Simulation summary

[MACE-MPA-0+D3(BJ) (machine-learned potential)] (100)-oriented orthorhombic GdCrO3 surface, 11.0 Å thick layer (remark: not the ground state): surface formation energy = 1.86 J m⁻²
[mBEEF] tetragonal SiS2 in I-42d: theoretical largest Eg near the Fermi energy = 4.050 eV, theoretical occupied-unoccupied gap = 4.050 eV
[PBEsol] YNiP2 in I-4m2 (remark: without LO-TO splitting): highest phonon wavenumber at q = 0 (without LO–TO splitting) = 391 1/cm
[HSEsol] NaP, (001) film, about 10 Å thick, with Cs for the outermost Na: theoretical lowest direct bandgap = 0.812 eV
[r2SCAN+rVV10] molybdenum vanadium telluride (MoVTe4) in P-3m1, Sb_V, substituted fraction x = 1/6 (remark: doubtful: the moment doesn't fit the electron count, so bands are partly filled on this k-mesh): net spin magnetic moment per cell = 5.756 μ_B, maximum site-projected spin moment = 1.685 μ_B
[r2SCAN+D3(BJ)-ATM] ruthenium palladium arsenide (RuPdAs) in F-43m, P_As, substituted fraction x = 1/16: substitutional energy = -0.83 eV
[PBEsol] ScNi3Ga2 in P63/mmc: E_form = -0.59 eV atom⁻¹
[vdW-DF3-opt2] TaMoS3Te in Pm, As_S (site 1 of 6), substituted fraction x = 1/12: average DOS within approximately ±0.4 eV of the Fermi level = 0.542 states/eV per atom
[vdW-DF3-opt2] Ga4Al2P3Sb3 in P3m1, Pb substituting for Ga (site 2 of 4), 1 in 12: theoretical occupied-unoccupied gap = 0.000 eV
[GAM] Cd3Zn2TeSe4 in Cm (remark: doubtful): harmonic average of the effective mass of holes over crystal directions = 0.172 m_e
[HSE06] mercury zinc sulfide (HgZn2S3) in R3m: E_form = -0.70 eV atom⁻¹
[HSE12s] ordered Hf0.4Zr0.6S1.4Se0.6, Sn_Hf (next to 2 S and 4 Se) in a sheet, substituted fraction x = 1/4: ionization potential (IP) = 6.77 eV
[r2SCAN+D3(BJ)] hafnium tin selenide (HfSn4Se10) in P-3m1, As_Se (site 3 of 5), substituted fraction x = 1/30: lattice parameter a = 3.819 Å, c-axis length = 30.68 Å, average distance from the dopant site to its 3 nearest neighbors = 2.688 Å, per-atom volume change ΔV/V0 = -1.015 %
[r2SCAN] (11-20)-oriented hexagonal perovskite RbCoCl3 surface in P6_3/mmc, 13.8 Å thick layer (remark: doubtful: the run may have ended in a false, metastable or unconverged electronic or spin state): electron affinity (EA) = 4.78 eV
[PBEsol] Ba2CuGa7 intermetallic in P4mm, Ba_i^0, 30-site supercell, all Δμ = 0 relative to the elemental phases (remark: doubtful): defect formation energy = 3.85 eV
[r2SCAN+rVV10] manganese vanadium cobalt germanide (MnV2Co6Ge3) in Immm (remark: doubtful: it includes the strain energy of another functional's geometry): ΔH_mix relative to MnCo2Ge (Fm-3m) and VCo2Ge (Fm-3m) = -20.61 meV per atom
[PBEsol] RuCo2NiAl4 intermetallic in P4/mmm: cell volume per atom = 11.9 Å3/atom
[PBEsol] calcium niobium oxide (Ca6NbO8) in I4/mmm: average DOS within approximately ±0.4 eV of the Fermi level = 0.371 states/eV per atom
[PBE0] MgZn2Se2S in Cm: theoretical Eg = 3.69 eV
[PBEsol] tin lead sulfide (SnPbS2) in Pmmm, Sb_S (next to 2 Pb and 4 Sn), substituted fraction x = 1/12: lattice parameter a = 4.121 Å, b-axis lattice constant = 5.816 Å, c-axis length = 12.50 Å, average distance from the dopant site to its 6 nearest neighbors = 2.999 Å, per-atom volume change ΔV/V0 = 1.645 %
[PET-MAD-S 1.6 (machine-learned potential)] Fr2AgAuCl6 in I4/mmm, (100) surface, 10.9 Å film: surface formation energy = 0.26 J m⁻²
[r2SCAN] Ti3Pd5 intermetallic in P4/mmm, Na_Ti (next to 10 Pd and 4 Ti), substituted fraction x = 1/12: lattice parameter a = 3.283 Å, c-axis length = 11.49 Å, average distance from the dopant site to its 14 nearest neighbors = 2.963 Å, per-atom volume change ΔV/V0 = 0.838 %
[PET-MAD-S 1.6 (machine-learned potential)] titanium indium nitride (Ti3InN) in Cmmm, v_N^0, 30-site supercell, all Δμ = 0 relative to the elemental phases: defect formation energy = 5.02 eV
[PBEsol] ilmenite-type CaSnO3, P_Sn, substituted fraction x = 1/8: substitutional energy = 1.22 eV
[PBEsol] vanadium tungsten germanide (V6WGe) in Amm2, Va_V^0 (site 1 of 4), 32-atom simulation cell: average DOS within approximately ±0.4 eV of the Fermi level = 0.987 states/eV per atom
[PBEsol] NiAu7 intermetallic in Fm-3m, In_Au (next to 10 Au and 2 Ni), substituted fraction x = 1/28: average DOS within approximately ±0.4 eV of the Fermi level = 0.436 states/eV per atom
[HSE06] zirconium oxide (Zr3O) in P6_322 (remark: doubtful: it includes the strain energy of another functional's geometry): E_form = -1.46 eV atom⁻¹
[r2SCAN+rVV10] Co2PtNiCu4 intermetallic in P3m1, (11-20) surface, 3.8 Å thick layer: WF = 4.61 eV
[PBEsol] BaMgH4 in Cmcm: cell volume per atom = 12.9 Å3/atom
[r2SCAN+D3(BJ)] ordered Cs2S0.5Se0.5 in R-3m, P_S, substituted fraction x = 1/4: net spin magnetic moment per cell = 1 μ_B, maximum site-projected spin moment = 0.762 μ_B
[r2SCAN] Sc2RhPd in P4/mmm, (110) surface, 11.3 Å film: surface formation energy = 1.44 J m⁻²
[r2SCAN] B1 ZnO, Nb_Zn, substituted fraction x = 1/16: lattice parameter a = 4.310 Å, average distance from the dopant site to its 6 nearest neighbors = 2.190 Å, per-atom volume change ΔV/V0 = 3.025 %